DFT results

| crystal | space group | case | functional | remark | result |
|---|---|---|---|---|---|
| Ag$_{2}$CrGaF$_{8}$ | Cmmm, #65 | neutral vacancy on the F sublattice (next to 1 Cr), 24-atom cell, from the pure elements | r²SCAN | - | formation energy 4.59 eV |
| Cd2SeS | P-4m2 | - | PBEsol | - | volume 26.5 Å³ per atom |
| Heusler Co$_{2}$MnGa | - | substitutional Ir impurity at the Ga site, 1 in 8 | r²SCAN | - | substitution energy 0.31 eV |
| Sr$_{6}$AlSb$_{2}$ | P$\bar{6}$2m, #189 | (10$\bar{1}$0) surface, 14.9 Å film | BLYP | - | density of states within about 0.2 eV of the Fermi level 0.641 states/eV per atom |
| CoPd$_{6}$Zn | P4/mmm, #123 | neutral O interstitial, 32-atom cell | HSE06 | - | largest spin moment on one atom 2.585 μB |
| La$_{2}$ZrO$_{5}$ | Cmcm, #63 | substitutional Y impurity at the La site, 1 in 8 | HSE06 | - | substitution energy -0.36 eV |
| FePd3Ni2 | P2/m | - | HSE06 | doubtful: it relaxed to a cell whose proportions differ from the given one's by over 8% | calculated band gap 0.00 eV |
| In2Al2NP3 | Pmm2 | - | rev-vdW-DF2 | - | calculated gap between filled and empty levels 0.175 eV |
| NbWS$_{2}$Se$_{2}$ | C2/m, #12 | 2D sheet, 2 layers | LDA | - | density of states within about 0.2 eV of the Fermi level 0.535 states/eV per atom |
| CsSrCaO$_{6}$I | R3, #146 | - | HLE16 | - | electron effective mass 1.64 electron masses |
| InGaAl4As6 | P3m1 | Sb substituting for As (site 1 of 6), 1 in 24 | r²SCAN | - | calculated widest gap near the Fermi level 0.981 eV; calculated gap between filled and empty levels 0.981 eV |
| TaV$_{2}$SnS$_{8}$ | P2/m, #10 | - | BEEF-vdW | - | density of states within about 0.4 eV of the Fermi level 0.528 states/eV per atom; spin polarisation near the Fermi level 69.66 %; largest spin moment on one atom 1.543 μB |
| Mg$_{2}$Y$_{3}$Sc | P4/mmm, #123 | neutral Sc antisite on the Mg site, 54-atom cell, from the pure elements | SevenNet-0 (machine-learned potential) | - | formation energy 0.37 eV |
| HfSnS$_{3}$Se | Imm2, #44 | (110) surface, 5.2 Å film | r²SCAN+SOC | doubtful: it includes the strain energy of another functional's geometry | surface energy 0.39 J/m² |
| Rb$_{2}$PdBr$_{4}$Cl$_{2}$ | I4/mmm, #139 | neutral vacancy on the Cl sublattice, 36-atom cell | r²SCAN | - | net spin moment of the cell 1 μB; largest spin moment on one atom 0.497 μB |
| Nb₃ReSe₈ | - | Ta-on-Nb substitution (Ta_{Nb}) (site 3 of 3) in a sheet, 1 of 9 replaced | PBEsol | - | work function 5.31 eV |